Calculated properties

| Formula | Case | Method | Remark | Result |
|---|---|---|---|---|
| β-H elimination from adsorbed CpRu(CO)2(C2H5) to CpRu(CO)2(C2H4)* + H* on Ru(10-15) precovered with 4.1 C2H5/nm² | 1.69 nm² surface supercell | harmonic transition-state theory on rev-vdW-DF2 | this method missed its lab check on clean surfaces' barriers; may be too fast, as any rise to the separated fragments isn't counted | log10 k_fwd (s⁻¹) at 200 °C 2.2; log10 k_fwd (s⁻¹) at 300 °C 4.1; log10 k_fwd (s⁻¹) at 400 °C 5.4 |
| Rh(100) surface reaction CF3COCHCOCF3(ad) → CF3C(O)CC(CF3)O(ad) + H(ad) | hfac: hexafluoroacetylacetonate | harmonic transition-state theory on r2SCAN+rVV10//rev-vdW-DF2 | the same calculation in rev-vdW-DF2 missed its lab check on barriers | log10 k_fwd (s⁻¹) at 200 °C 8.9; log10 k_fwd (s⁻¹) at 300 °C 9.6; log10 k_fwd (s⁻¹) at 400 °C 10.2; log10(k_rev/s⁻¹) at 300 °C, per site at unit coverages 4.7 |
| reaction Ru(dmbd)(CO)3* → Ru(CO)3* + dmbd* on Al-terminated RuAl(100) precovered with 1.2 dmbd per nm² | 1.61 nm² cell, dmbd: 2,3-dimethylbutadiene | harmonic transition-state theory on optB88-vdW//rev-vdW-DF2 | the same calculation in rev-vdW-DF2 missed its lab check on clean surfaces' barriers; may be too fast, as any rise to the separated fragments isn't counted | log10 k_fwd (s⁻¹) at 200 °C 6.7; log10 k_fwd (s⁻¹) at 300 °C 7.9; log10 k_fwd (s⁻¹) at 400 °C 8.8 |
| reaction Mo(CH2CHCH2)Cp(CO)2* → Mo(CH2CHCH)Cp(CO)2* + H* on Mo(110) precovered with 4.6 NH per nm² | 1.75 nm² surface supercell | harmonic transition-state theory on rev-vdW-DF2 | this method missed its lab check on clean surfaces' barriers; the barrier may be too high, as the path starts above the reactants' lowest state; may be too fast, as any rise to the separated fragments isn't counted | log10 k_fwd (s⁻¹) at 200 °C 2.0; log10 k_fwd (s⁻¹) at 300 °C 4.0; log10 k_fwd (s⁻¹) at 400 °C 5.4; common logarithm of the reaction probability per surface collision from the gas phase at 300 °C, layer blocking not included 0.0 |
| the reaction Ir(C2H4)2(acac)* → Ir(C2H4)2* + acac* on Ir(111) precovered with 15.5 Zn per nm² | 1.61 nm² cell, acac: acetylacetonate | harmonic transition-state theory on optB88-vdW//rev-vdW-DF2 | the same calculation in rev-vdW-DF2 missed its lab check on clean surfaces' barriers; the barrier may be far too high, as the path may not begin at the reactant's lowest pose; the saddle is mainly another motion than the bond's breaking; may be too fast, as any rise to the separated fragments isn't counted | log10 k_fwd (s⁻¹) at 200 °C 5.7; log10 k_fwd (s⁻¹) at 300 °C 6.8; log10 k_fwd (s⁻¹) at 400 °C 7.6; reactive sticking coefficient at 300 °C (log10) -2.6 |
| decomposition of SiF2I* into SiF2* and I* over the Mo/Si-terminated (110) facet of MoSi2 in its tetragonal phase | - | harmonic transition-state theory on r2SCAN+rVV10//rev-vdW-DF2 | the same calculation in rev-vdW-DF2 missed its lab check on barriers; no saddle, and the path may rise further | log10 k_fwd (s⁻¹) at 200 °C 11.5; log10 k_fwd (s⁻¹) at 300 °C 11.9; log10 k_fwd (s⁻¹) at 400 °C 12.1; log10(k_rev/s⁻¹) at 300 °C, per site at unit coverages 13.1 |
| Hf(NH)F2* + H* → Hf(NH)F* + HF* on HfN(100) (Hf/N termination) | - | harmonic transition-state theory on r2SCAN+rVV10//rev-vdW-DF2 | the same calculation in rev-vdW-DF2 missed its lab check on barriers; freeing the products takes more than this barrier; a lower minimum lies just before the saddle; a reactant or product has no intact minimum | log10 of the forward rate constant in site⁻¹ s⁻¹ at 200 °C and unit coverages -19.6; log10 of the forward rate constant in site⁻¹ s⁻¹ at 300 °C and unit coverages -13.9; log10 of the forward rate constant in site⁻¹ s⁻¹ at 400 °C and unit coverages -9.9 |
| elementary step SiH2Cl2* → SiH2Cl* + Cl* on the EtCp-precovered (3.4 per nm²) Si-terminated CoSi2(111) surface | 1.49 nm² surface supercell | harmonic transition-state theory on r2SCAN+rVV10//rev-vdW-DF2 | the same calculation in rev-vdW-DF2 missed its lab check on clean surfaces' barriers; the layer has a lower arrangement that the search missed; only an estimate, as no saddle converged | log10 k_fwd (s⁻¹) at 200 °C -7.9; log10 k_fwd (s⁻¹) at 300 °C -4.3; log10 k_fwd (s⁻¹) at 400 °C -1.7; common logarithm of the reaction probability per surface collision from the gas phase at 300 °C, layer blocking not included -16.9 |
| the reaction Al(C2H5)3Cl* → Al(C2H5)3* + Cl* on Al/Cu-terminated θ-CuAl2(101) | - | harmonic transition-state theory on optB88-vdW//rev-vdW-DF2 | the same calculation in rev-vdW-DF2 missed its lab check on barriers; only an estimate, as no saddle converged | log10 k_fwd (s⁻¹) at 200 °C 9.8; log10 k_fwd (s⁻¹) at 300 °C 10.3; log10 k_fwd (s⁻¹) at 400 °C 10.6; log10(k_rev/s⁻¹) at 300 °C, per site at unit coverages 8.2 |
| H-loss step SiH2N(C(CH3)(NCH3))(CH3)* → SiHN(C(CH3)(NCH3))(CH3)* + H* on the mixed Ni/Si-terminated NiSi(010) slab (axes b < a < c) | - | harmonic transition-state theory on r2SCAN+rVV10//rev-vdW-DF2 | the same calculation in rev-vdW-DF2 missed its lab check on barriers; the surface itself rearranges; the saddle is mainly another motion than the bond's breaking | log10 k_fwd (s⁻¹) at 200 °C 12.2; log10 k_fwd (s⁻¹) at 300 °C 12.4; log10 k_fwd (s⁻¹) at 400 °C 12.5; log10(k_rev/s⁻¹) at 300 °C, per site at unit coverages 9.0 |
| formation of Al(CH3)2* and H* from AlH(CH3)2* on the Al/Ni-terminated NiAl(110) slab with Cl preadsorbed at an areal density of 7.5 nm⁻² | 0.94 nm² surface supercell | harmonic transition-state theory on r2SCAN+rVV10//rev-vdW-DF2 | the same calculation in rev-vdW-DF2 missed its lab check on clean surfaces' barriers; the layer rearranges into a higher form than its reference, and a lower one may exist; the saddle has no imaginary mode on a rigid slab; the saddle is mainly another motion than the bond's breaking | log10 k_fwd (s⁻¹) at 200 °C 11.4; log10 k_fwd (s⁻¹) at 300 °C 11.6; log10 k_fwd (s⁻¹) at 400 °C 11.8; log10(k_rev/s⁻¹) at 300 °C, per site at unit coverages 9.2 |
| reaction Al(N(CH3)2)(EtCp)* → Al(N(CH3)2)* + (EtCp)* on Al-terminated Ni2Al3(10-11) | - | harmonic transition-state theory on rev-vdW-DF2 | this method missed its lab check on barriers | log10 k_fwd (s⁻¹) at 200 °C 8.4; log10 k_fwd (s⁻¹) at 300 °C 9.1; log10 k_fwd (s⁻¹) at 400 °C 9.7; log10(k_rev/s⁻¹) at 300 °C, per site at unit coverages 6.7 |